First-principles data

formula  symmetry  system  functional  remark  result
Ta-Al compound TaAl2  Pnma  neutral oxygen interstitial (O_{i}), 24-atom simulation cell, Ta-rich chemical potentials  DFT-LDA  doubtful: it includes the strain energy of another functional's geometry  formation enthalpy -3.02 eV
Zr-Ti-Cu compound Zr2TiCu  P4/mmm  -  r2SCAN+D3(BJ)-ATM  -  cell volume per atom 18.5 Å³ per atom
VOF3  P21/c  two-dimensional structure, 2-layer  HSE06+D3(BJ)  -  conduction band minimum below the vacuum level 5.87 eV
In5P2AsSb2  I-4m2  Sn substituting for In (next to 2 P and 2 Sb), 1 in 25  PET-OMAD-S (machine-learned potential)  -  substitution energy 0.30 eV
ordered In0.125Ga0.25Al0.625N  Pmm2  neutral gallium-on-aluminum antisite defect (GaAl) (site 4 of 4), 32-atom supercell, referenced to the pure elements  PBEsol+D3(BJ)  doubtful: it includes the strain energy of another functional's geometry  formation enthalpy 2.35 eV
zinc-blende GaSb  F-43m  W substituting for Ga, 1 in 16  DFT-LDA  doubtful: a missing or small moment may come from starting with too little spin, or none  total magnetization of the cell 1.073 μB; max. atomic spin moment m_s 0.560 μB
ordered CdSe0.125S0.125Te0.75  Pm  -  GGA-PBEsol  -  E_mix (ref. Cd4STe3 and Cd4SeTe3, both R3m) -0.412 meV per atom
Hf2PdZnGe2  Pmc21  Au substituting for Zn, 1 in 4  SOGGA  -  substitution energy -0.36 eV
Nb-W-Mo compound Nb3W4Mo4  -  (100) thin film, around 14 Å in thickness, indices relative to the ordered structure's axes  DFT-LDA  -  DOS near E_F (about ±0.2 eV) 0.618 states/eV per atom
LaNiGeN  P4/nmm  -  r2SCAN+rVV10  -  cell volume per atom 15.9 Å³ per atom
ordered Sn0.4Ge0.6Se0.4Te0.6  R3m  (11-20) facet, 4.2 Å thick layer  SCAN  doubtful: it includes the strain energy of another functional's geometry  surface energy 0.23 J/m^2
ordered AgGe0.5Si0.5Te2  Fmm2  silicon-site tin (SnSi), 16.7% Sn doping  optPBE-vdW  -  DOS near E_F (about ±0.4 eV) 0.169 states/eV per atom
D019 Mn3Ga  P63/mmc  manganese-site sodium (NaMn), substituted fraction x = 1/18  r2SCAN+rVV10  not the ground state  DOS near E_F (about ±0.4 eV) 0.705 states/eV per atom; degree of spin polarisation around E_F -48.51 %; total magnetization of the cell 62.01 μB; max. atomic spin moment m_s 3.821 μB
Sr-Ca-Pd-Ga compound SrCaPdGa  Amm2  (110) facet, 10.7 Å thick layer  r²SCAN  -  work function φ 3.04 eV
yttrium rhodium silicide (Y2RhSi3)  P63/mmc  yttrium-site lutetium (LuY) (next to 12 Si), substituted fraction x = 1/8  PET-OMAD-S (machine-learned potential)  -  substitution energy 0.30 eV
Zr2AuAg  I4/mmm  Pt substituting for Au, 1 in 8  r²SCAN  -  length of lattice vector a 4.290 angstrom; unit-cell parameter c 8.425 angstrom; average bond length at the dopant site (12 nearest neighbors) 2.988 angstrom; ΔV_atom/V_atom -0.345 %
Ba-Pd-In compound BaPdIn  P-62m  (10-10) facet, 20.1 Å thick layer  optB88-vdW  doubtful: it includes the strain energy of another functional's geometry  surface energy 0.88 J/m^2
BaZnAlSi2  I-4m2  -  r²SCAN  -  length of lattice vector a 4.522 angstrom
tetradymite-type Bi2Te2Se  -  bismuth-site hafnium (HfBi), substituted fraction x = 1/14  PET-OMat-S+D3(BJ) (machine-learned potential)  -  substitution energy -1.47 eV
strontium gold arsenide (SrAuAs)  P63/mmc  (11-20) facet, 4.5 Å thick layer  HISS  -  computed smallest direct gap 1.566 eV
Ta-Ni compound Ta8Ni  I4/mmm  (110) facet, 13.5 Å thick layer  r2SCAN+rVV10  -  surface energy 3.08 J/m^2
Ta-Rh compound Ta8Rh  -  (110) thin film, approx. thickness 14 Å, V instead of the outermost Ta  GGA-PBEsol  -  DOS near E_F (about ±0.2 eV) 1.217 states/eV per atom; degree of spin polarisation around E_F 13.46 %; max. atomic spin moment m_s 1.397 μB
chromium zirconium tantalum carbide (CrZrTaC3)  Imm2  (010) facet, 6.7 Å thick layer  HSE  -  DOS near E_F (about ±0.2 eV) 0.184 states/eV per atom; degree of spin polarisation around E_F 26.48 %; max. atomic spin moment m_s 2.600 μB
In4PAs2Sb  I-4  Si substituting for As (site 2 of 2), 1 in 8  MS-PBEl  doubtful: it includes the strain energy of another functional's geometry  substitution energy 1.60 eV